AuThN in P4/nmm, no. 129; r2SCAN meta-GGA; total magnetic moment per atom: 0.00 μ_B/atom
Y<sub>2</sub>WMoO<sub>6</sub> in P2<sub>1</sub>/c, no. 14; r2SCAN+U; enthalpy of formation: -2.87 eV atom⁻¹
Zr<sub>6</sub>Ti<sub>12</sub>TaSbO<sub>40</sub> in P2, no. 3; r2SCAN meta-GGA; enthalpy of formation: -3.33 eV atom⁻¹
LiNi<sub>7</sub>Mo<sub>8</sub>O<sub>32</sub> in P2, no. 3; r2SCAN meta-GGA; total magnetic moment per atom: 0.00 μ_B/atom
Ga<sub>2</sub>S<sub>3</sub> in P6<sub>3</sub>cm, no. 185, P<sub>S</sub>; r2SCAN, against HSE06's band edges; donor ionisation energy (E<sub>C</sub> − E<sub>D</sub>): 2.25 eV; defect acceptor level above the valence band edge: 1.33 eV; depth of the defect's deepest level from the nearer band edge: 1.33 eV; peak position of the acceptor luminescence band: 1.54 eV; classical barrier for nonradiative carrier capture: 0.86 eV
InAlSe<sub>3</sub> in P6<sub>1</sub>, no. 169; r2SCAN+rVV10; total magnetic moment per atom: 0.00 μ_B/atom
CaZn<sub>4</sub>Al<sub>10</sub>Te<sub>20</sub> in I-4, no. 82; derived from HSE06, and from the study of doping limits (r2SCAN, against HSE06's band edges); width of the Fermi-level window between the doping limits: 0.07 eV
Mg<sub>2</sub>NiRh in Fm-3m, no. 225; r2SCAN meta-GGA; mean E<sub>vac</sub> for a set of vacancies: 1.09 eV
Cs2PrTe2Br in P-3m1; r2SCAN+rVV10 (remark: or more); maximum eigenvalue of the hole effective-mass tensor: 50 m_0
Na<sub>2</sub>W<sub>2</sub>O<sub>7</sub> in Cmce, no. 64; an optimally tuned hybrid (PBE-based, with a spin-orbit correction); calculated lowest direct band gap minus fundamental band gap from the optimally tuned hybrid: 0.01 eV
TaNbO<sub>4</sub> in C2/m, no. 12; r2SCAN meta-GGA; rigidity modulus: 64 GPa; elastic modulus: 172 GPa
In32GeBi30Te in Pmm2; r2SCAN+rVV10; volumetric mass density: 8.67 g/cm^3; decomposition energy ΔE<sub>d</sub> (compound minus competing phases): 27 meV atom⁻¹; cohesive energy: 2.64 eV atom⁻¹; density of states at the Fermi energy: 0.23 per eV per atom
AgGePH3I3 in Cc; a search for surface states (r2SCAN); calculated part of the energy gap E<sub>g</sub> taken up by surface states: 0.00 eV; calculated in-gap extent of occupied surface states above the bulk VBM: 0.00 eV; calculated extent of unoccupied surface states into the band gap: 0.00 eV
Rb<sub>4</sub>Nb<sub>4</sub>SbO<sub>6</sub>(B<sub>2</sub>O<sub>5</sub>)<sub>3</sub>(BO<sub>3</sub>) in P1, no. 1; HSE06 hybrid DFT; calculated E<sub>g</sub> (direct): 4.73 eV; calculated fundamental gap including spin–orbit effects: 4.68 eV
AcWO<sub>4</sub> in Cmcm, no. 63; r2SCAN meta-GGA; volumetric mass density: 9.34 g/cm^3; decomposition energy ΔE<sub>d</sub> (compound minus competing phases): 65 meV atom⁻¹; cohesive energy: 6.77 eV atom⁻¹; density of states at the Fermi energy: 0.25 per eV per atom
Zr<sub>4</sub>N<sub>2</sub>H in C2/m, no. 12; r2SCAN meta-GGA; volumetric mass density: 6.68 g/cm^3; decomposition energy ΔE<sub>d</sub> (compound minus competing phases): 44 meV atom⁻¹; cohesive energy: 6.24 eV atom⁻¹; density of states at the Fermi energy: 0.39 per eV per atom
Ir<sub>4</sub>Si<sub>3</sub>As<sub>2</sub>Te<sub>3</sub> in Pc, no. 7; r2SCAN+rVV10; K<sub>0</sub>: 156 GPa
Ca3BeV12O32 in P1; r2SCAN+U; enthalpy of formation: -2.55 eV atom⁻¹
CuZnNiTeO<sub>6</sub> in Ibca, no. 73; r2SCAN meta-GGA; rigidity modulus: 68 GPa; elastic modulus: 180 GPa
Hf<sub>15</sub>N<sub>16</sub> in P-3m1, no. 164; r2SCAN+rVV10; rigidity modulus: 182 GPa; elastic modulus: 444 GPa
OI-TiO<sub>2</sub>; HSE06 hybrid DFT; calculated E<sub>g</sub> (direct): 3.80 eV; vs experiment: band gap = 3.0 eV (brookite)
K<sub>2</sub>PtTe<sub>3</sub>(010) in C2/m, no. 12; r2SCAN+rVV10 (remark: may be polar); surface energy σ: 0.33 J/m²
Cu18In9Ga8SbO36 in P-3m1; r2SCANh; calculated E<sub>g</sub>: 1.70 eV
TiVGe in P4/nmm, no. 129; HSE06 hybrid DFT; calculated E<sub>g</sub>: 0.00 eV